A 2D form of monoclinic Hf3S2SeTe3 (space group Cm) (1 monolayer) was studied in rVV10, where its density of states N(E) averaged over approximately EF ± 0.2 eV equals 0.212 states/eV per atom. hexagonal TaW2MoN4 (space group P-6m2) was studied in r2SCAN+SOC, where its density of states N(E) averaged over approximately EF ± 0.2 eV equals 0.322 states/eV per atom.